First-principles data

1. ordered MoTe$_{1.75}$Se$_{0.25}$ (No. 8), under biaxial strain of -3.6% in the (100) plane: r2SCAN+rVV10 mean in-plane stress σ$_{∥}$ (positive = tensile) -6.564 GPa
2. TiPt$_{2}$SSe$_{5}$ (No. 156), under biaxial strain of +2% in the (0001) plane: r2SCAN+D3(BJ) out-of-plane strain ε$_{⊥}$ for the (0001) orientation -3.027 %
3. LaSeH (No. 187): evGW0@PBEsol theoretical minimum vertical band gap 3.661 eV
4. Sc$_{4}$Sb$_{3}$Se (No. 65): LAK density of states within about 0.2 eV of the Fermi energy 0.290 states/eV per atom